{"formula": "(0001)-oriented Al4CoPt2 surface", "sg": "R-3m", "case": "film thickness 13.5 Å", "xc": "r2SCAN+SOC", "surface energy per unit area [J m-2]": 1.51}
{"formula": "(001)-oriented O2Pb surface", "sg": "Pnma", "case": "film thickness 5.6 Å", "xc": "LDA", "remark": "doubtful: it includes the strain energy of another functional's geometry", "surface energy per unit area [J m-2]": 1.73}